Formula	Case	Theory	Remark	C 1s core ionization energy (relative to the vacuum level of the surface with no adsorbate, calibrated using one experimental peak) [eV]
non-crystalline SiO₂ carrying 4.1 OH per nm² of surface	C atom (in C12H33HfN4; bonded to 2 H, N and C; C-N 1.46 Å, C-C 1.53 Å; one of 3 alike) of reacted Hf(NEtMe)4 (turned into C12H33HfN4 (with H from the slab, on O)), θ = 0.69 nm⁻²	r2SCAN ΔSCF on r2SCAN+rVV10 geometries	its lab check passed, but had no case like this; one small patch, and a learned potential made the glass; the surface is metastable, as it has a lower form; other products may be lower	290.20